Simulation summary

rev-vdW-DF2 predicts that the band of the O-H stretch of weakly hydrogen-bonded OH bonded to Si (one mode per cell) at the reacting site after the step O-H* + Hf(MeCp)2Me(OMe) → O-Hf(MeCp)Me(OMe)* + MeCpH on (101)-oriented alpha-cristobalite SiO$_{2}$ with 4.9 Q3 Si-OH surface sites per nm² (A$_{cell}$ = 1.6 nm²) (remark: not checked against measurements; the product may have lower forms) has an infrared intensity (per cell, field normal to the surface) of 0.1 km/mol.